DFT results

A sheet of GeH [P-3m1] (2 layers) was studied in r2SCAN+rVV10, where its hole mass (harmonic mean over directions) equals 0.114 m_e.
Al$_{2}$InGa$_{3}$As$_{6}$ [Cm] was studied in DFT (PBEsol), where its hole mass (harmonic mean over directions) equals 0.104 m_e and its energy of mixing from InGaAs2 and AlGaAs2 in the Cm structure equals 3.438 meV/atom.
YAl$_{2}$GaN$_{4}$ [P2/m] was studied in DFT (r2SCAN), where its hole mass (harmonic mean over directions) equals 0.460 m_e.
Within DFT (r2SCAN), SnGeSi$_{4}$ [P3m1] is found to have a hole mass (harmonic mean over directions) of 0.172 m_e.